Simulation summary

With r2SCAN, we obtain for interstitial-O-containing asymmetric Σ27 GB in bcc Mo, planes (1 -4 1)/(-11 -4 5), misorientation angle 35.4° (site ranked 55 of 87 from the most stable by a learned potential, 0.79 solute atoms per nm²) (remark: the solute changed the boundary's structure) a shortest O-Mo contact of 1.97 Å, a net Bader charge of the O solute atom of -1.22 e and a Voronoi cell volume of the O solute of 12.9 Å³.